Calculated properties

With PBEsol, we obtain for PdSnF₆ (R-3m, #166) (in the unit cell of PdPbF₆) an average nearest-neighbor distance of 2.019 Å and a ⟨d⟩ from the Sn site to its 12 NNs of 2.708 Å. With PBEsol, we obtain for InAl₃PAs₃ (Pmm2, #25) a volume per atom of 23.5 Å³ per atom.